Q: What does PBE give for PdCo2Si6 (#139)?
A: The D_calc is 5.232 g/cc, the mean distance to the closest neighbouring atom is 2.334 Å, the unit-cell edge length a is 3.796 Å, the c is 17.30 Å and the ⟨dNN⟩ (Pd site, 8-fold coordination) is 2.521 Å.

Task: estimate the PBEsol result for γ′-Fe3NiN.
Answer: D_calc 7.684 g/cc, mean distance to the closest neighbouring atom 2.020 Å, unit-cell edge length a 3.731 Å and ⟨dNN⟩ (Ni site, 12-fold coordination) 2.638 Å
When Fe3NiN (Pm-3m) is measured, a = 3.79 Å (cubic antiperovskite).